First-principles data

When ordered BaIn0.5Ga0.5 (Amm2, No. 38) is calculated with r2SCAN, the CIELAB lightness L* is 73, the CIELAB a* (+ red, − green) is -3, the CIELAB b* is 3 and the CIELAB chroma is 4.
When Sr3Ga2P4 (Pnnm, No. 58) is calculated with r2SCAN+rVV10, the distance to the convex hull is 25 meV per atom, the atomization energy per atom is 3.93 eV atom⁻¹ and the volumetric mass density is 3.92 g/cm3. Experimentally, Sr3Ga2P4 (monoclinic, C2/c) has a density of 3.931 g/cm³ (single crystal, 200 K, X-ray density).
When Li4Hg3Bi (I4/mmm, No. 139) is calculated with r2SCAN, the real permittivity ε′ at 633 nm is -20 and the imaginary relative permittivity (2nk) at 633 nm is 24.
When La8P3NTe4 (R-3m, No. 166) is calculated with r2SCAN+rVV10, the ħω_p (intraband, unscreened) is 2.63 eV, the minimum Drude plasma frequency over polarization directions is 1.76 eV, the energy of the lowest plasmon mode is 14.45 eV, the solar absorptance of an opaque sample is 67 %, the visible transmittance T_vis at a film thickness of 10 nm is 61 % and the spectral width of the hyperbolic regime is 0.00 eV.